Calculated properties

r²SCAN shifted to the HSE06 gap gives O6 Si2 Zr1 (C2/c) a refractive index extrapolated to infinite wavelength of 1.70, an electronic dielectric constant of 2.88, a 589 nm refractive index of 1.71, a long-wavelength refractive-index anisotropy of 0.054, a birefringence at a wavelength of 589 nm of 0.058 and a reciprocal dispersive power of 56.

r²SCAN+U shifted to the HSE06 gap predicts that Co3AsO8 (C2/m) has a refractive index extrapolated to infinite wavelength of 2.50, an electronic dielectric constant of 6.24, a 589 nm refractive index of 2.73, a long-wavelength refractive-index anisotropy of 0.160, a birefringence at a wavelength of 589 nm of 0.225 and an absorption threshold for vertical transitions at α = 1 μm⁻¹ of 2.66 eV.

r²SCAN+U+rVV10 shifted to the HSE06 gap gives Br8 Fe1 K6 (I4/mmm) a refractive index extrapolated to infinite wavelength of 1.63, an electronic dielectric constant of 2.67, a 589 nm refractive index of 1.66, a reciprocal dispersive power of 34, an absorption threshold for vertical transitions at α = 1 μm⁻¹ of 4.69 eV and a calculated offset of the absorption onset above the band gap of 0.84 eV.

r²SCAN+U shifted to the HSE06 gap predicts that La2 Mg1 Mn1 O8 Sr2 (Pmm2) has a refractive index extrapolated to infinite wavelength of 2.06, an electronic dielectric constant of 4.24, a 589 nm refractive index of 2.11, a long-wavelength refractive-index anisotropy of 0.067, a birefringence at a wavelength of 589 nm of 0.078 and a reciprocal dispersive power of 27.